DFT results

Crystal & System & Method & Remark & Site-projected net spin of p character (PAW sphere) [electrons] \\
\hline
ferroelectric orthorhombic hafnium oxide & $\mathrm{In_{Hf}}$ defect, charge -2, spin 1/2, about C1 symmetry, nucleus: O with 3 Hf at 2.10 to 2.17 Å and 1 In at 2.26 Å, 2.26 Å from the atom with the most spin & hybrid DFT (HSE06) & this charge is never the stable one; the electron may be partly the host's own & 0.026 \\